DFT results

Crystal, Case, Theory, Remark, Initial-state O 1s binding-energy shift (relative to its element's mean in the defect-free film) [eV], Initial-state O 1s binding-energy shift (relative to the same atom without the defect) [eV]
amorphous ternary oxide containing indium and zinc in a mole ratio of 1 to 3, "O atom (bonded to 1 In and 3 Zn; 3.58 Å from the defect) at an O vacancy holding two H (charge 0; as two H on metals; the missing O was bonded to 3 In and 1 Zn; nearest metals In at 1.7 Å, Zn at 2.3 Å, In at 2.4 Å, In at 2.7 Å and In at 3.6 Å)", r2SCAN, not checked against measurements; a learned potential made the glass; with the core hole its sign may differ, -0.24, -0.05